Calculated properties

We ran r2SCAN+rVV10 on pyrochlore Cd2Re2O7 and found that its m_spin(Re) is 0.90 μB.